| formula | space group | system | functional | result | expt. |
|---|---|---|---|---|---|
| LiTaO3 | Pnma | - | r2SCANh | calculated band-gap energy 3.92 eV | LiTaO3 (R3c): band gap 4.7 eV |
| TaRuCu3Pt | Cm | Cm ordering, 33% unlike pairs | PET-MAD-S 1.6 (machine-learned potential) | cell volume per atom 13.5 Å³/atom | - |
| Sn2Ge2SeSTe2 | Pm | - | PBE0 | calculated minimum direct energy gap 1.189 eV | - |
| Ag2Al2S3Te | C2 | - | PET-OMat-S (machine-learned potential) | cell volume per atom 23.8 Å³/atom | - |